DFT results

Crystal  Symmetry  Case  Theory  Theoretical band gap [eV]
tetragonal Ti3NbRu2 intermetallic  P4/mmm, No. 123  in the Ti3NbCo2 lattice  hybrid DFT (HSE06)  0.00
orthorhombic Cs3KRb2O6 (cesium potassium rubidium oxide)  Imm2, No. 44  (001)-plane biaxial strain: +1.2%  vdW-DF-C09  1.62